First-principles data

Within r²SCAN, glassy TiSi (non-spin-polarized, neighbour cutoff = sum of covalent radii + 0.45 Å) (remark: a learned potential made the glass) is found to have a mean number of silicon atoms coordinating each Si atom of 1.93, a mean number of Ti neighbors around Si of 7.00, a mean number of Si neighbors around Ti of 7.00 and a mean number of titanium atoms coordinating each Ti atom of 7.30.